Computed values

Within DFT-PBEsol, monoclinic RbGeBrI2 (Cm, No. 8) (+1.2% uniaxial strain parallel to [001]) (remark: doubtful) is found to have a distance from rubidium to the closest atom in its first coordination shell of 3.742 Å.
monoclinic ScMg4RbAs4 (P2/m, No. 10) was studied in DFT-PBEsol, where its distance from rubidium to the closest atom in its first coordination shell equals 3.151 Å and its maximum first-shell bond length around rubidium equals 3.727 Å.